Simulation summary

tetragonal Li2SiN2 [I4/mmm] (lattice fixed to that of Li2CN2) was studied in PBEsol, where its calculated smallest direct gap equals 1.536 eV. orthorhombic Ge7C [Amm2] ((001) plane strained biaxially by +1.6%) was studied in LDA, where its near-Fermi-level density of states (DOS, window half-width ≈ 0.2 eV) equals 0.107 states/eV per atom, its E(ε) − E(0) equals 4.619 meV/atom and its mean biaxial stress (tension positive) equals 2.319 GPa. trigonal Mg2CaS3 [P-3m1] was studied in MACE-MPA-0+D3(BJ) (machine-learned potential), where its elastic stiffness constant C44 equals 55.39 GPa, its Hill-averaged Poisson ratio equals 0.229, its isotropic aggregate VP equals 7.202 km/s, its polycrystalline shear wave velocity equals 4.271 km/s and its Debye temperature derived from elastic moduli equals 530.1 K. La3FeSb [P4mm] was studied in PBEsol, where its near-Fermi-level density of states (DOS, window half-width ≈ 0.2 eV) equals 0.840 states/eV per atom. rhombohedral Be4HgSTe4 [R3m] was studied in PET-MAD-S 1.6 (machine-learned potential), where its lowest zone-center optical phonon frequency (negative if imaginary) equals 24.70 1/cm. Within HSE06, Pt5GeSi3 [Amm2] (on the lattice of Pt5PdSi3) is found to have a near-Fermi-level density of states (DOS, window half-width ≈ 0.2 eV) of 0.262 states/eV per atom. Within revTPSS, Cr2Mn3Al [P4/mmm] (+1.5% biaxial strain in the (001) plane) is found to have a near-Fermi-level density of states (DOS, window half-width ≈ 0.2 eV) of 0.623 states/eV per atom, an E(ε) − E(0) of 7.446 meV/atom and a mean biaxial stress (tension positive) of 7.588 GPa. orthorhombic Ti2PbO5 [Pmmn] was studied in GW (G0W0@PBE), where its calculated smallest direct gap equals 4.654 eV. Within HISS, tetragonal Cu2MgAu [P4/mmm] is found to have an elastic stiffness constant C13 of 81.97 GPa, an elastic stiffness constant C33 of 133.4 GPa, an elastic stiffness constant C44 of 54.85 GPa, a Hill-averaged Poisson ratio of 0.323, an isotropic aggregate VP of 4.003 km/s and a polycrystalline shear wave velocity of 2.048 km/s. Within PET-OMAD-S (machine-learned potential), B2 AlPd (remark: without LO-TO splitting) is found to have a highest phonon wavenumber at q = 0 (without LO–TO splitting) of 236 1/cm. Within r²SCAN+D3(BJ), triclinic Sn2Hf2Te3S5 [P1] is found to have a formation energy from the elements of -0.9 eV atom⁻¹. tetragonal GaTiLu [P4/nmm] was studied in r2SCAN, where its near-Fermi-level density of states (DOS, window half-width ≈ 0.2 eV) equals 0.901 states/eV per atom, its directionally averaged bare plasma frequency equals 2.846 eV, its intraband plasma frequency ωp (E ∥ ab) equals 3.150 eV, its intraband plasma energy for polarisation parallel to the c axis equals 2.112 eV, its product of resistivity and electron mean free path, averaged over directions equals 16.95 10⁻¹⁶ Ω m² and its basal-plane ρλ equals 14.77 10⁻¹⁶ Ω m². tetragonal indium(III) phosphide [P4_2/mnm] was studied in PBEsol, where its ρ_calc equals 4.517 g/cm³, its nearest-neighbor distance averaged over all atoms equals 2.527 angstrom, its lattice constant a equals 7.175 angstrom, its c lattice constant equals 4.165 angstrom and its ⟨d⟩ from the P site to its 4 NNs equals 2.551 angstrom. Experiment gives InP (cubic -43m, F-43m) a density of 4787 kg/m³. Ti4AsSiN2 [P-6m2] (on the lattice of Ti4AuSiN2) was studied in r²SCAN+SOC, where its near-Fermi-level density of states (DOS, window half-width ≈ 0.2 eV) equals 0.531 states/eV per atom. Within r²SCAN+SOC, orthorhombic Au8WTa [Cmmm] is found to have a volume per atom of 17 Å3/atom. Within r2SCAN, cubic beryllia [Pm-3n] is found to have an isotropic shear modulus μ (Hill approximation) of 96.42 GPa, a VRH-averaged elastic modulus E of 244.7 GPa, an elastic stiffness constant C11 of 402.2 GPa, an elastic stiffness constant C12 of 63.74 GPa and an elastic stiffness constant C44 of 64.94 GPa. As measured, BeO (P63mc) has a Young's modulus of 300 GPa (ceramic). As measured, BeO (bromellite, P63mc) has a shear modulus of 162 GPa (isotropic average). Ca3CdO4 [Pm-3m] was studied in RPA@r²SCAN, where its formation energy from the elements equals -2.8 eV atom⁻¹. Within PBEsol+D3(BJ), rhombohedral Al2In3AsSb4 [R3m] is found to have a formation energy from the elements of 0.0 eV atom⁻¹. Within r2SCAN, trigonal AlGa2PSb2 [P3m1] ((10-10) plane strained biaxially by +1%) is found to have a calculated band gap of 0.0 eV. Within r2SCAN, CdMg3S4 [R-3m] is found to have a volume per atom of 18 Å3/atom. Within r2SCAN, rhombohedral ZnMgLi2H6 [R3] (at p = 6 GPa) is found to have a lowest zone-center optical phonon frequency (negative if imaginary) of 164.1 1/cm, a mean clamped-ion dielectric constant of 4.466, a long-wavelength index of refraction (isotropic average) of 2.113 and an optical birefringence (extraordinary minus ordinary) of 0.029. rhombohedral AlBiO3 [R3c] (sheared by +6.75% between the [1-100] and [11-20] axes) was studied in r2SCAN, where its lowest zone-center optical phonon frequency (negative if imaginary) equals 69.96 1/cm, its mean clamped-ion dielectric constant equals 5.458 and its long-wavelength index of refraction (isotropic average) equals 2.336. monoclinic Ta3Ti2 [C2/m] was studied in PBEsol, where its bulk modulus B0 equals 166 GPa. Within MACE-MPA-0+D3(BJ) (machine-learned potential), monoclinic In4SeS3 [Cm] is found to have a volume per atom of 28 Å3/atom.